DFT results

H_i point defect near the interface of a-SiO2 on a-InGaZnO4, 4.0 Å into the amorphous InGaZnO4 from interface 2, bonded to 1 O at charge +1, bonded to 1 Ga at charge -1 by HSE06 hybrid DFT (remark: one site in one model; this method missed its lab check) -> isotropic H-1 hyperfine coupling of the atom with the most spin (charge state 0) 1152.8 MHz